Within r²SCAN, BaPtGa<sub>4</sub> [Cmcm, orthorhombic] is found to have a product of resistivity and electron mean free path along the least favourable axis of 30.4 ×10⁻¹⁶ Ω m². Zr<sub>5</sub>Bi<sub>3</sub>P [P6<sub>3</sub>/mcm, hexagonal] was studied in r²SCAN, where its ħω_p (intraband, unscreened) equals 2.57 eV, its minimum unscreened plasma energy over polarizations equals 2.14 eV, its energy of the lowest plasmon mode equals 17.38 eV, its solar-weighted absorptance of an optically thick sample equals 44 %, its luminous transmittance of a 10 nm thick film equals 22 % and its hyperbolic bandwidth equals 0.00 eV. Within r²SCAN, YScZn<sub>2</sub> [P4/mmm, tetragonal] (remark: metallic, and in good metals electrons carry most of the heat) is found to have a carrier thermal conductivity at 300 K according to the Wiedemann–Franz law of 20 W/m·K, a B/G ratio of 1.68, a compressional wave velocity of 4.96 km s⁻¹, a transverse wave speed c<sub>T</sub> of 2.86 km s⁻¹, an average speed of sound of 3.17 km s⁻¹, a T<sub>D</sub> of 345 K and a minimum lattice thermal conductivity κ<sub>min</sub> of 0.79 W/m·K. Within r²SCAN, Ca2PtCuN [P4/mmm] is found to have a distance between the nearest copper and nitrogen atoms of 1.84 Å, a distance between the nearest calcium and nitrogen atoms of 2.45 Å and a distance between the nearest calcium and platinum atoms of 3.06 Å.